{"formula": "aluminum nitride (AlN)", "case": "vanadium replacing Al, total magnetic moment 1 μB for q = +1 and 2 μB for q = 0", "xc": "DD-r2SCAN", "remark": "such values missed their lab check", "E(q = +1, Req of q = 0) − E(q = +1, Req of q = +1) [eV]": 0.86, "Huang-Rhys parameter for charge state +1, from the relaxed geometry of charge state 0": 9.5, "ħΩ (charge +1, +1/0 configuration coordinate) [meV]": 86, "E(q = 0, Req of q = +1) − E(q = 0, Req of q = 0) [eV]": 0.88, "Huang-Rhys parameter for charge state 0, from the relaxed geometry of charge state +1": 10, "ħΩ (charge 0, +1/0 configuration coordinate) [meV]": 82}
{"formula": "Si", "case": "Zn-Zn pair (Zn_Si–Zn_Si), total magnetic moment 2 μB for q = 0 and 1 μB for q = -1", "xc": "HISS", "remark": "the spin is unsure; such values missed their lab check", "E(q = 0, Req of q = -1) − E(q = 0, Req of q = 0) [eV]": 0.07, "Huang-Rhys parameter for charge state 0, from the relaxed geometry of charge state -1": 3.3, "ħΩ (charge 0, 0/-1 configuration coordinate) [meV]": 21, "E(q = -1, Req of q = 0) − E(q = -1, Req of q = -1) [eV]": 0.08, "Huang-Rhys parameter for charge state -1, from the relaxed geometry of charge state 0": 3.5, "ħΩ (charge -1, 0/-1 configuration coordinate) [meV]": 23}
{"formula": "monoclinic HfO2", "sg": "P21/c", "case": "vacancy of Hf next to a vacancy of O, on the O site with 3 Hf neighbours at a mean 2.08 Å, net spin 0 μB at charge -2 and 1 μB at charge -3, in a metastable form at charge -2", "xc": "HSE06", "remark": "such values missed their lab check", "E(q = -2, Req of q = -3) − E(q = -2, Req of q = -2) [eV]": 1.21, "Huang-Rhys parameter for charge state -2, from the relaxed geometry of charge state -3": 40, "ħΩ (charge -2, -2/-3 configuration coordinate) [meV]": 25, "E(q = -3, Req of q = -2) − E(q = -3, Req of q = -3) [eV]": 1.11, "Huang-Rhys parameter for charge state -3, from the relaxed geometry of charge state -2": 37, "ħΩ (charge -3, -2/-3 configuration coordinate) [meV]": 24}
{"formula": "monoclinic ZrO2", "sg": "#14", "case": "Ba replacing Zr, total magnetic moment 1 μB for q = +1 and 0 μB for q = 0", "xc": "r2SCAN", "remark": "the same atoms are lower as another defect; from an extrapolated curve; such values missed their lab check", "E(q = +1, Req of q = 0) − E(q = +1, Req of q = +1) [eV]": 0.78, "Huang-Rhys parameter for charge state +1, from the relaxed geometry of charge state 0": 20}
{"formula": "alpha-Al2O3", "sg": "#167", "case": "H-Hf pair (H_i–Hf_Al), total magnetic moment 0 μB for q = 0 and 1 μB for q = -1", "xc": "HSE06", "remark": "such values missed their lab check", "E(q = 0, Req of q = -1) − E(q = 0, Req of q = 0) [eV]": 1.12, "Huang-Rhys parameter for charge state 0, from the relaxed geometry of charge state -1": 14, "ħΩ (charge 0, 0/-1 configuration coordinate) [meV]": 73, "E(q = -1, Req of q = 0) − E(q = -1, Req of q = -1) [eV]": 1.10, "Huang-Rhys parameter for charge state -1, from the relaxed geometry of charge state 0": 13, "ħΩ (charge -1, 0/-1 configuration coordinate) [meV]": 71}
{"formula": "quartz-type GeO2", "case": "Ge vacancy, total magnetic moment 0 μB for q = 0 and 1 μB for q = -1, metastable configuration at q = 0", "xc": "HISS", "remark": "a lower electronic state was found; it has rearranged away from the named sites; one charge is never the lowest (negative U); from an extrapolated curve; such values missed their lab check", "E(q = -1, Req of q = 0) − E(q = -1, Req of q = -1) [eV]": 5.43}
{"formula": "4H-SiC", "sg": "#186", "case": "Ru replacing Si, at a hexagonal (h) Si lattice site, total spin moment 0 μB in the 0 charge state and 1 μB in the -1 charge state", "xc": "HISS", "remark": "such values missed their lab check", "E(q = 0, Req of q = -1) − E(q = 0, Req of q = 0) [eV]": 0.34, "Huang-Rhys parameter for charge state 0, from the relaxed geometry of charge state -1": 4.1, "ħΩ (charge 0, 0/-1 configuration coordinate) [meV]": 75, "E(q = -1, Req of q = 0) − E(q = -1, Req of q = -1) [eV]": 0.33, "Huang-Rhys parameter for charge state -1, from the relaxed geometry of charge state 0": 4.0, "ħΩ (charge -1, 0/-1 configuration coordinate) [meV]": 74}
{"formula": "beta-Ga2O3", "case": "Be replacing Ga, Ga site, CN = 4 (O), d_avg = 1.84 Å, M = 2 μB (q = +1), 1 μB (q = 0)", "xc": "r2SCAN", "remark": "the same atoms are lower as another defect; one charge would lose its carrier to a band; from an extrapolated curve; such values missed their lab check", "E(q = +1, Req of q = 0) − E(q = +1, Req of q = +1) [eV]": 0.57, "Huang-Rhys parameter for charge state +1, from the relaxed geometry of charge state 0": 15}
{"formula": "ordered Hf0.5Zr0.5O2", "sg": "#7", "case": "Sc replacing Hf, total magnetic moment 2 μB for q = +1 and 1 μB for q = 0", "xc": "HISS", "remark": "the same atoms are lower as another defect; such values missed their lab check", "E(q = +1, Req of q = 0) − E(q = +1, Req of q = +1) [eV]": 1.35, "Huang-Rhys parameter for charge state +1, from the relaxed geometry of charge state 0": 34, "ħΩ (charge +1, +1/0 configuration coordinate) [meV]": 35, "E(q = 0, Req of q = +1) − E(q = 0, Req of q = 0) [eV]": 1.43, "Huang-Rhys parameter for charge state 0, from the relaxed geometry of charge state +1": 34, "ħΩ (charge 0, +1/0 configuration coordinate) [meV]": 38}
{"formula": "indium gallium zinc oxide (InGaZnO4)", "sg": "#10", "case": "vacancy-N pair (V_Zn–N_O), ordered cation arrangement, on O coordinated by 3 In and 1 Zn at 2.12 Å on average, and after one-electron capture on O coordinated by 2 Ga and 2 Zn at 1.99 Å on average, magnetization 0 μB in charge state +3, 1 μB in charge state +2", "xc": "r2SCAN", "remark": "it has rearranged away from the named sites; the same atoms are lower as another defect; such values missed their lab check", "E(q = +3, Req of q = +2) − E(q = +3, Req of q = +3) [eV]": 1.17, "Huang-Rhys parameter for charge state +3, from the relaxed geometry of charge state +2": 33, "ħΩ (charge +3, +3/+2 configuration coordinate) [meV]": 31, "ħΩ (charge +2, +3/+2 configuration coordinate) [meV]": 35}
{"formula": "quartz (SiO2)", "sg": "#154", "case": "K-C pair (K_i–C_O), total magnetic moment 1 μB for q = 0 and 0 μB for q = -1", "xc": "HISS", "remark": "such values missed their lab check", "E(q = 0, Req of q = -1) − E(q = 0, Req of q = 0) [eV]": 1.23, "Huang-Rhys parameter for charge state 0, from the relaxed geometry of charge state -1": 20, "ħΩ (charge 0, 0/-1 configuration coordinate) [meV]": 52, "E(q = -1, Req of q = 0) − E(q = -1, Req of q = -1) [eV]": 1.25, "Huang-Rhys parameter for charge state -1, from the relaxed geometry of charge state 0": 19, "ħΩ (charge -1, 0/-1 configuration coordinate) [meV]": 56}